First-principles data

We ran LDA on ordered Al₀.₂₅In₀.₇₅P [P-43m] (remark: doubtful: it includes the strain energy of another functional's geometry) and found that its energy of mixing from InP and AlP in the F-43m structure is 6.981 meV/atom.